HfMg4N4 (I-4) / r2SCAN / magnetic moment: 0.0 μB/atom
AgPd6CaN (F-43m) / r2SCAN / magnetic moment: 0.0 μB/atom
Al3Pd5 (Pbam) / r2SCAN / magnetic moment: 0.0 μB/atom
Ga8Ni9Dy2 (R-3m) / r2SCAN (remark: 4f moments left out; the magnetic order is undecided) / magnetic moment: 0.0 μB/atom
Pd5Ru7As36 (P-3) / r2SCAN / magnetic moment: 0.0 μB/atom
BaCuBSe3 (P21) / HSEsol / magnetic moment: 0.0 μB/atom
Pt3In2Sb (Cmcm) / r²SCAN+rVV10 / magnetic moment: 0.0 μB/atom
trirutile VTa2O6 / r2SCAN / magnetic moment: 0.0 μB/atom
GaHg2AgTe4 (I-4) / HSE06+D3 / magnetic moment: 0.0 μB/atom
LaBi3Ge3Se3S9 (Cc) / r2SCAN / magnetic moment: 0.0 μB/atom
Be2PN3 (Cmc21) / r²SCAN+rVV10 / magnetic moment: 0.0 μB/atom
VRhCa2O6 (P21/c) / r²SCAN+U / magnetic moment: 0.0 μB/atom
Pd6RhLi4P6 (Im-3m) / r2SCAN / magnetic moment: 0.0 μB/atom
Pd5CdS (P4/mmm) / r2SCAN / magnetic moment: 0.0 μB/atom
NbSi2P4 (R3m) / r²SCAN+D4 (remark: the magnetic order is undecided) / magnetic moment: 0.1 μB/atom
SnMg4As2Se3 (I-4m2) / r2SCAN / magnetic moment: 0.0 μB/atom